Rh2CuGa [Fm-3m]; GGA-PBEsol; N(E) within ~0.2 eV of EF 1.032 states/eV per atom; average Fermi velocity 3.380 10⁵ m/s
monoclinic Sr₆Ir₃Zn₂Cd [Cm]; HISS; V/N 34.3 Å³ per atom
tetragonal Ti₂Ni [I4/mcm]; r²SCAN (remark: without LO-TO splitting); highest-frequency Γ mode without LO–TO splitting 288 cm^-1
Zn2InNO2 [Cmc21]; GGA-PBEsol; V/N 13.0 Å³ per atom
FeSi-type PtAl, +1.2% strain applied along the [111] axis; r²SCAN; softest optical mode frequency at q = 0 (negative if unstable) 96.64 cm^-1
tetragonal Au₂In [I4/mcm]; HSE; calculated E_gap 0.00 eV
Sr3GeO [Imma]; GGA-PBEsol; modulus of rigidity (Hill average) 24.32 GPa; VRH Young's modulus 62.74 GPa; maximum phonon frequency at Γ (simulation cell) 342.0 cm^-1; Poisson's ratio νH in the Hill approximation 0.290; longitudinal wave velocity of the polycrystalline aggregate 4.195 km/s; polycrystalline shear wave velocity 2.283 km/s
tetragonal BeCuAgGeS₄ [I4̄]; PET-MAD-S 1.6 (machine-learned potential); softest optical mode frequency at q = 0 (negative if unstable) 68.81 cm^-1
tetragonal TaCo₂Al [P4/mmm]; DFT-LDA; C13 179.4 GPa; C33 344.1 GPa; C44 130.2 GPa; Poisson's ratio νH in the Hill approximation 0.309; longitudinal wave velocity of the polycrystalline aggregate 5.755 km/s; polycrystalline shear wave velocity 3.028 km/s
cubic BaSrNi₂O₆ [Fm3̄m]; HSE (remark: doubtful: the cell and its end members may not have kept one structure); energy of mixing ΔE_mix (reference states: SrNiO₃ and BaNiO₃, both in space group Pm3̄m) 10.20 meV per atom
hexagonal MgCuGa [P6̄2m], constrained to the MgCuAl lattice; GGA-PBEsol; basal-plane ρe-ph at 300 K 13.13 μΩ-cm; phonon-limited resistivity along the c axis at 300 K 8.701 μΩ-cm; λe-ph 0.476; electron mean free path λ (300 K) 9.770 nm
tetragonal CoAl₃ [P4/mmm], constrained to the TiAl₃ lattice; r²SCAN; ρλ figure of merit for basal-plane transport 9.438 10⁻¹⁶ Ω m²; ρλ along the c-axis 10.67 10⁻¹⁶ Ω m²
trigonal TiPt₂S₂Se₄ [P3m1]; r²SCAN+rVV10; a-axis length 3.621 Å; lattice parameter c 16.54 Å; density 7.233 g cm⁻³; average nearest-neighbor distance 2.475 Å
rhombohedral Tl₂SnPbBr₆ [R3]; GGA-PBEsol; K0 21 GPa
hexagonal K₃Sr₃P₂Sb [P6̄2m]; PET-OMAD-S (machine-learned potential); V/N 31.8 Å³ per atom
tetragonal TiGaN₂ [P4/mmm]; TASK; N(E) within ~0.4 eV of EF 0.327 states/eV per atom
tetragonal Ti₂V₂NiZn [I4̄m2]; r²SCAN+rVV10 (remark: doubtful: the cell and its end members may not have kept one structure); energy of mixing ΔE_mix (reference states: Ti₄NiZn and V₄NiZn, both in space group P4/mmm) 89.46 meV per atom
triclinic CuC₂N₂Te₂ [P1̄]; HSE06+D3(BJ); calculated E_gap 0.00 eV
monoclinic PbCdSn₂Te₄ [C2/m]; GGA-PBEsol; modulus of rigidity (Hill average) 20.15 GPa; VRH Young's modulus 52.99 GPa; Poisson's ratio νH in the Hill approximation 0.315; longitudinal wave velocity of the polycrystalline aggregate 3.208 km/s; polycrystalline shear wave velocity 1.668 km/s; θD from the mean sound velocity 177.7 K
orthorhombic HfZrP₂S₂ [Imm2], constrained to the HfZrAs₂S₂ lattice; r²SCAN; softest optical mode frequency at q = 0 (negative if unstable) 94.33 cm^-1
rhombohedral K₂BaMoWO₈ [R3m]; r²SCAN; E_form -2.56 eV per atom
tetragonal ZrTiSi [I4/mmm], (001)-plane biaxial strain: +2.4%; WC; N(E) within ~0.2 eV of EF 1.110 states/eV per atom
SrMg5As4 [P-3m1]; r²SCAN; density 3.671 g cm⁻³; average nearest-neighbor distance 2.720 Å; a-axis length 4.335 Å; lattice parameter c 14.15 Å; average distance from the As site to its first coordination shell 2.735 Å
hexagonal Zr₄GaSiC₂ [P6̄m2]; HSE; V/N 16.4 Å³ per atom
tetragonal PtAu [P4/nmm]; RPA@r²SCAN; energy relative to the CuPt-type phase 0.110 meV per atom
orthorhombic In₄GaAsBi₄ [Imm2]; GGA-PBEsol; K0 40 GPa
hexagonal VNbC₂ [P6̄m2], constrained to the TaNbC₂ lattice; r²SCAN; ρ(300 K) 38.0 μΩ-cm
ScZr2 [I4/mmm]; GGA-PBEsol; N(E) within ~0.2 eV of EF 1.513 states/eV per atom; modulus of rigidity (Hill average) 27.75 GPa; VRH Young's modulus 74.58 GPa; C11 125.6 GPa; C12 43.66 GPa; C13 68.69 GPa
monoclinic MgHg₃S₂Te₂ [Pm], (001)-plane biaxial strain: +1.6%; SevenNet-l3i5 (machine-learned potential); energy relative to the unstrained structure 2.643 meV per atom; average in-plane stress (σxx + σyy)/2 (tensile > 0) 0.851 GPa
monoclinic Sr₅CaAg₄Hg₂ [C2/m], constrained to the Sr₅CaAg₄Zn₂ lattice; r²SCAN (remark: without LO-TO splitting); highest-frequency Γ mode without LO–TO splitting 156 cm^-1
Sr3Ga3Ge2SbO14 [P321]; r²SCAN+D3(BJ); softest optical mode frequency at q = 0 (negative if unstable) 50.15 cm^-1; average electronic part of the relative permittivity 3.252; static refractive index n(0) averaged over directions 1.803; birefringence Δn (ne − no) 0.027
GeSSe [I212121]; GGA-PBEsol; θD from the mean sound velocity 199.0 K